Calculated properties

vdW-DF3-opt2 gives Ca$_{4}$GeTeSe$_{4}$ in I4/m (remark: doubtful: it includes the strain energy of another functional's geometry) a Ca$_{4}$GeSe$_{5}$–Ca$_{4}$GeTe$_{5}$ mixing energy (I4 endmembers as reference) of 5.862 meV/atom.

optB88-vdW gives Ca$_{4}$GeTe$_{4}$Se in I4 (remark: doubtful: it includes the strain energy of another functional's geometry) a Ca$_{4}$GeSe$_{5}$–Ca$_{4}$GeTe$_{5}$ mixing energy (I4 endmembers as reference) of 16.18 meV/atom.